{"compound": "tetragonal SrGaAlSe4 (strontium gallium aluminum selenide)", "space_group": "P4/nbm", "system": "(100) facet, 11.5 Å film", "method": "HSE06", "mean distance to the nearest neighbour [Å]": 2.518, "distance between the film's outermost nuclei [Å]": 10.49, "shortest distance between two atoms [Å]": 2.385}
{"compound": "monoclinic Sb6SeTe8", "space_group": "C2/m", "system": "isolated sheet, 1 layer", "method": "HSE06+D3", "mean distance to the nearest neighbour [Å]": 2.984, "height between the outermost atoms [Å]": 7.316, "lattice constant a [Å]": 4.210, "lattice constant b [Å]": 21.94}